Relaxed structures from a DFT study of the step O-SiMe3* + WF6 → O-WF5* + SiMe3F (earlier: SiMe3(NMe2) binds at O-H and loses NMe2 as HNMe2) on α-cristobalite SiO2(101) with 4.9 single silanols per nm²

They can include metastable forms, forms that only their symmetry keeps from distorting, and reference structures, such as a clean host or a free molecule. Many lattices were held, and may come from another functional. Learned potentials proposed many of the starting structures, and made any amorphous part.

A slab (5 F, 15 H, 64 O, 32 Si and 1 W atoms), relaxed in r2SCAN+rVV10 with the first 40 atoms held:
117
Lattice="12.8567 0 0 -2.0524 12.6918 0 0 0 22" pbc="T T F"
H 7.08 2.814 4.75
H 3.353 5.987 4.75
H -0.375 9.16 4.75
H 8.755 12.333 4.75
H 1.73 0.184 5.224
H 10.859 3.357 5.224
H 7.132 6.53 5.224
H 3.405 9.703 5.224
O 5.86 1.102 6.082
Si 6.589 2.542 6.105
O 2.133 4.275 6.082
Si 2.862 5.715 6.105
O 11.262 7.448 6.082
Si -0.866 8.888 6.105
O 7.535 10.621 6.082
Si 8.264 12.061 6.105
O 9.266 0.518 6.524
O 5.539 3.691 6.524
O 1.812 6.864 6.524
O 10.942 10.037 6.524
Si 2.254 0.294 6.593
O 0 2.816 6.648
Si 11.383 3.467 6.593
O 9.129 5.989 6.648
Si 7.656 6.64 6.593
O 5.402 9.162 6.648
Si 3.929 9.813 6.593
O 1.675 12.335 6.648
O 2.383 1.84 7.04
O 11.512 5.013 7.04
O 7.785 8.186 7.04
O 4.058 11.358 7.04
Si 5.232 0.017 7.095
Si 1.505 3.19 7.095
Si 10.634 6.363 7.095
Si 6.907 9.536 7.095
O 7.806 2.577 7.164
O 4.078 5.75 7.164
O 0.351 8.923 7.164
O 9.48 12.096 7.164
Si 9.107 1.718 7.603
O 10.409 2.675 7.616
Si 5.379 4.894 7.603
O 6.681 5.85 7.616
Si 1.649 8.063 7.599
O 2.95 9.023 7.619
Si 10.776 11.24 7.595
O -0.769 12.187 7.619
O 5.248 0.627 8.596
O 1.543 3.829 8.573
O 10.653 7.012 8.572
O 6.946 10.173 8.574
O 8.928 1.131 9.097
O 5.194 4.325 9.103
O 1.44 7.478 9.091
O 10.541 10.664 9.083
O 0.166 2.122 10.007
Si 0.911 3.559 10.03
O 9.282 5.327 10.026
Si 10.034 6.759 10.041
O 5.5 8.517 10.011
Si 6.316 9.916 10.032
Si 4.657 0.413 10.08
O 1.817 11.68 10.112
O -0.131 4.739 10.38
O 9.007 7.947 10.411
O 5.297 11.124 10.374
O 3.641 1.605 10.451
Si 9.471 1.339 10.612
Si 5.734 4.527 10.62
Si 1.979 7.619 10.609
Si 11.087 10.833 10.591
O -0.299 10.154 10.69
O 10.942 0.7 10.799
O 7.199 3.88 10.798
O 3.459 7.01 10.761
O 9.595 2.9 10.987
O 5.858 6.088 11.017
O 2.101 9.192 11.019
Si 1.215 10.527 11.046
O -1.576 12.384 11.007
Si 12.481 1.067 11.117
O 2.089 3.607 11.134
Si 8.734 4.263 11.125
O 11.234 6.786 11.125
Si 4.983 7.439 11.11
O 7.482 9.923 11.145
O 5.844 0.415 11.178
Si -0.344 5.882 11.514
Si 5.127 12.25 11.519
O 8.439 0.567 11.594
Si 3.414 2.785 11.55
O 4.703 3.757 11.598
O 0.962 6.842 11.59
Si 8.808 9.083 11.559
O 10.086 10.077 11.595
O -0.207 1.722 12.595
O 8.837 4.878 12.618
O 5.187 8.028 12.608
O 1.262 11.085 12.608
H 4.937 8.939 12.806
O -0.705 5.199 12.942
O 4.936 11.42 12.905
O 3.075 2.182 13.014
H 9.716 5.062 12.973
O 8.669 8.464 13.04
H 0.595 1.498 13.084
H -0.326 4.336 13.138
H 7.887 7.936 13.231
H 3.763 1.737 13.518
H 4.875 11.89 13.74
F -0.232 12.487 14.285
F 4.413 0.067 14.366
W 1.183 11.296 14.425
F 0.026 9.879 14.597
F 2.646 10.198 14.68
F 1.104 11.513 16.263

A slab (5 F, 15 H, 64 O, 32 Si and 1 W atoms), relaxed in rev-vdW-DF2 with the first 40 atoms held:
117
Lattice="12.8567 0 0 -2.0524 12.6918 0 0 0 22" pbc="T T F"
H 7.08 2.814 4.75
H 3.353 5.987 4.75
H -0.375 9.16 4.75
H 8.755 12.333 4.75
H 1.73 0.184 5.224
H 10.859 3.357 5.224
H 7.132 6.53 5.224
H 3.405 9.703 5.224
O 5.86 1.102 6.082
Si 6.589 2.542 6.105
O 2.133 4.275 6.082
Si 2.862 5.715 6.105
O 11.262 7.448 6.082
Si -0.866 8.888 6.105
O 7.535 10.621 6.082
Si 8.264 12.061 6.105
O 9.266 0.518 6.524
O 5.539 3.691 6.524
O 1.812 6.864 6.524
O 10.942 10.037 6.524
Si 2.254 0.294 6.593
O 0 2.816 6.648
Si 11.383 3.467 6.593
O 9.129 5.989 6.648
Si 7.656 6.64 6.593
O 5.402 9.162 6.648
Si 3.929 9.813 6.593
O 1.675 12.335 6.648
O 2.383 1.84 7.04
O 11.512 5.013 7.04
O 7.785 8.186 7.04
O 4.058 11.358 7.04
Si 5.232 0.017 7.095
Si 1.505 3.19 7.095
Si 10.634 6.363 7.095
Si 6.907 9.536 7.095
O 7.806 2.577 7.164
O 4.078 5.75 7.164
O 0.351 8.923 7.164
O 9.48 12.096 7.164
Si 9.108 1.714 7.624
O 10.419 2.675 7.647
Si 5.38 4.889 7.625
O 6.69 5.85 7.647
Si 1.65 8.058 7.621
Si 10.777 11.235 7.617
O 2.959 9.024 7.651
O -0.76 12.186 7.65
O 5.248 0.635 8.609
O 1.549 3.842 8.583
O 10.653 7.024 8.583
O 6.952 10.185 8.584
O 8.913 1.112 9.124
O 5.181 4.307 9.132
O 1.428 7.46 9.12
O 10.524 10.652 9.113
O 0.17 2.109 10.019
Si 0.902 3.566 10.045
O 9.278 5.319 10.047
O 5.495 8.51 10.026
Si 6.307 9.925 10.048
Si 4.647 0.421 10.102
Si 10.022 6.769 10.061
O 1.813 11.671 10.137
O -0.167 4.743 10.387
O 8.974 7.957 10.426
O 5.264 11.136 10.378
O 3.609 1.614 10.467
Si 9.481 1.319 10.644
Si 1.987 7.594 10.647
Si 11.092 10.813 10.629
Si 5.744 4.507 10.655
O -0.293 10.101 10.71
O 10.953 0.647 10.819
O 7.209 3.827 10.823
O 3.471 6.959 10.79
O 9.643 2.888 11.02
Si 12.493 1.052 11.149
O 5.903 6.078 11.053
Si 4.997 7.424 11.145
O 2.139 9.177 11.063
Si 1.222 10.506 11.083
O -1.533 12.37 11.054
O 5.829 0.442 11.223
O 2.074 3.64 11.173
Si 8.746 4.245 11.163
O 11.223 6.818 11.163
O 7.466 9.957 11.185
Si 3.396 2.79 11.592
Si -0.366 5.876 11.55
O 0.963 6.825 11.649
Si 8.786 9.085 11.602
Si 5.114 12.249 11.555
O 8.443 0.562 11.65
O 4.706 3.753 11.658
O 10.088 10.068 11.656
O -0.216 1.732 12.635
O 8.836 4.857 12.671
O 5.201 8.02 12.655
O 1.247 11.061 12.661
H 4.928 8.936 12.851
O 4.916 11.387 12.937
H 9.725 5.044 13.029
O -0.754 5.17 12.976
H 0.598 1.521 13.13
O 3.033 2.175 13.06
O 8.628 8.449 13.088
H -0.39 4.283 13.151
H 7.807 7.962 13.276
H 3.722 1.717 13.572
H 4.896 11.85 13.79
F -0.298 12.419 14.359
F 4.358 0.033 14.466
W 1.14 11.235 14.491
F -0.013 9.793 14.616
F 2.622 10.138 14.741
F 1.043 11.414 16.345

A slab (5 F, 15 H, 64 O, 32 Si and 1 W atoms), relaxed in PBEsol with the first 40 atoms held:
117
Lattice="12.8567 0 0 -2.0524 12.6918 0 0 0 22" pbc="T T F"
H 7.08 2.814 4.75
H 3.353 5.987 4.75
H -0.375 9.16 4.75
H 8.755 12.333 4.75
H 1.73 0.184 5.224
H 10.859 3.357 5.224
H 7.132 6.53 5.224
H 3.405 9.703 5.224
O 5.86 1.102 6.082
Si 6.589 2.542 6.105
O 2.133 4.275 6.082
Si 2.862 5.715 6.105
O 11.262 7.448 6.082
Si -0.866 8.888 6.105
O 7.535 10.621 6.082
Si 8.264 12.061 6.105
O 9.266 0.518 6.524
O 5.539 3.691 6.524
O 1.812 6.864 6.524
O 10.942 10.037 6.524
Si 2.254 0.294 6.593
O 0 2.816 6.648
Si 11.383 3.467 6.593
O 9.129 5.989 6.648
Si 7.656 6.64 6.593
O 5.402 9.162 6.648
Si 3.929 9.813 6.593
O 1.675 12.335 6.648
O 2.383 1.84 7.04
O 11.512 5.013 7.04
O 7.785 8.186 7.04
O 4.058 11.358 7.04
Si 5.232 0.017 7.095
Si 1.505 3.19 7.095
Si 10.634 6.363 7.095
Si 6.907 9.536 7.095
O 7.806 2.577 7.164
O 4.078 5.75 7.164
O 0.351 8.923 7.164
O 9.48 12.096 7.164
Si 9.112 1.717 7.619
O 10.416 2.679 7.636
Si 5.381 4.892 7.624
O 6.688 5.851 7.636
Si 1.651 8.061 7.617
O 2.957 9.025 7.64
Si 10.78 11.239 7.611
O -0.76 12.188 7.639
O 5.226 0.6 8.62
O 1.554 3.86 8.567
O 10.643 7.013 8.584
O 6.948 10.168 8.586
O 8.948 1.128 9.126
O 5.2 4.338 9.143
O 1.433 7.484 9.122
O 10.542 10.681 9.116
O 0.173 2.123 9.969
Si 0.894 3.58 10.015
O 5.454 8.537 10.036
Si 6.293 9.93 10.045
Si 4.653 0.42 10.126
O 9.215 5.364 10.056
Si 10.007 6.784 10.061
O 1.802 11.69 10.238
O -0.182 4.746 10.349
O 9 8.002 10.42
O 5.279 11.165 10.354
O 3.635 1.63 10.478
Si 11.07 10.869 10.64
Si 9.478 1.368 10.652
Si 5.711 4.551 10.683
Si 1.95 7.612 10.66
O 3.436 7.003 10.833
O -0.326 10.159 10.778
O 10.956 0.745 10.898
O 7.173 3.895 10.912
O 9.591 2.938 11.008
O 2.063 3.66 11.136
O 5.846 6.118 11.086
O 2.073 9.182 11.104
O -1.562 12.422 11.058
O 5.854 0.455 11.22
Si 12.509 1.123 11.154
Si 8.72 4.299 11.192
O 11.205 6.802 11.159
Si 4.958 7.471 11.171
O 7.441 9.952 11.187
Si 1.189 10.526 11.165
Si -0.387 5.856 11.527
Si 5.136 12.264 11.539
O 8.451 0.586 11.645
Si 3.372 2.81 11.578
O 0.93 6.812 11.637
Si 8.782 9.117 11.596
O 4.664 3.785 11.666
O 10.047 10.138 11.653
O -0.113 1.853 12.602
O 8.895 4.9 12.691
O 5.177 8.086 12.666
H 4.982 9.031 12.822
O 1.227 11.029 12.756
H 0.806 1.816 12.95
O -0.773 5.113 12.932
O 4.957 11.389 12.911
O 2.926 2.204 13.026
H -0.477 4.186 13.028
H 9.814 5.06 12.992
O 8.641 8.486 13.082
H 7.832 7.977 13.266
H 3.543 1.645 13.541
H 5.039 11.831 13.771
F 4.235 0.194 14.41
F -0.356 12.341 14.434
W 1.169 11.299 14.573
F 0.17 9.779 14.845
F 2.754 10.378 14.833
F 1.131 11.599 16.404
